Computed values

Li2CaBr4 (C2/m) / rMGGAC / electron band mass: 1.04 m₀